* monoclinic Al₃Cu₈ in C2/m, No. 12: SevenNet-0 (machine-learned potential) volume 12 Å³ per atom